MoO2Cl2 adsorbed on bare Ru(0001), coverage 0.99 per nm², intact by rev-vdW-DF2 (remark: partly dissociated, with a bond stretched by over 18%; at best metastable, as a reacted form is lower in r2SCAN+rVV10) → closest bonding distance of adsorbate Mo to surface Ru 2.46 Å
Mo(NMe2)4 adsorbed on bare RuO2(110), coverage 0.85 per nm², intact by rev-vdW-DF2 (remark: at best metastable, as a reacted form is lower in r2SCAN+rVV10) → closest bonding distance of adsorbate Mo to surface Ru 2.60 Å